Calculated properties

According to r²SCAN+U, Ba₄Mn₃AmO₁₂ in #166 has a mean electron mass of 28.00 m_e.
At the r²SCAN+rVV10 level, TlEuBr₃ in #63 shows a mean electron mass of 0.48 m_e.
At the DFT-r2SCAN level, Sr₂InNbO₆ in #12 shows a mean electron mass of 0.90 m_e.
At the r²SCAN+U level, NaPb₂MoF₈ in #10 shows a mean electron mass of 0.94 m_e.
At the r²SCAN+rVV10 level, Ca8Bi4H2O in I4/mmm shows a mean electron mass of 0.86 m_e.
At the r²SCAN+U+rVV10 level, Cs₂CoPdO₄ in #12 shows a mean electron mass of 12.00 m_e.
According to r²SCAN+U, BaMo(PO₄)₂ in #147 has a mean electron mass of 9.30 m_e.
According to r²SCAN+rVV10, C₁₄H₂₆NiO₆ in #2 has a mean electron mass of 21.00 m_e.
According to r²SCAN+rVV10, Cs₂IBr₇ in #139 has a mean electron mass of 0.54 m_e.
At the DFT-r2SCAN level, Tl₂Sr₃O₆ in #55 shows a mean electron mass of 0.37 m_e.
At the DFT-r2SCAN level, wurtzite-stannite Ag₂ZnGeS₄ shows a mean electron mass of 0.21 m_e.
At the r²SCAN+rVV10 level, KAuNpTe₃ in #63 shows a mean electron mass of 3.70 m_e.
At the r²SCAN+rVV10 level, C₂₀H₁₂CuN₂O₄ in #15 shows a mean electron mass of 13.00 m_e.
At the r²SCAN+rVV10 level, Pd(AsF6)2 in P-1 shows a mean electron mass of 25.00 m_e.
According to DFT-r2SCAN, Na3In(PO4)2 in C2/m has a mean electron mass of 0.54 m_e.
According to r²SCAN+U, Sr₂MnHfO₆ in #87 has a mean electron mass of 0.66 m_e.
According to DFT-r2SCAN, RaSrInSbO₆ in #216 has a mean electron mass of 0.21 m_e.
At the r²SCAN+rVV10 level, RbY2InS4 in P-6m2 shows a mean electron mass of 0.91 m_e.
At the DFT-r2SCAN level, CdZn₃Se₄ in #215 shows a mean electron mass of 0.13 m_e.
According to r²SCAN+U, Mg14NiAlO16 in Pmmm has a mean electron mass of 0.39 m_e.
According to r²SCAN+rVV10, SrSnSeS in #25 has a mean electron mass of 0.28 m_e.
According to DFT-r2SCAN, CoGe in #62 has a mean electron mass of 2.00 m_e.
At the r²SCAN+rVV10 level, C₁₇H₁₅CdNO₆ in #15 shows a mean electron mass of 26.00 m_e.
According to DFT-r2SCAN, Ba₂Hg(BO₃)₂ in #12 has a mean electron mass of 0.58 m_e.